Calculated properties

compound, space group, case, measured, functional, remark, electron affinity (EA) [eV]
ScGeSbTe4, -, free-standing 2D crystal, -, DFT-PBEsol, doubtful, 4.45
cubic diamond (C), -, "(110)-oriented surface, slab thickness 5.0 Å, H-passivated", -, HSE06@PBE, -, 0.92
SnO2, No. 154, "(0001)-oriented surface, 10.4 Å thick", SnO2 (P42/mnm): electron affinity = 4.8 eV, DFT-PBE, -, 5.51
beta-LiGaO2, -, "(010)-oriented surface, 9.6 Å thick", -, DFT (LDA), -, 3.98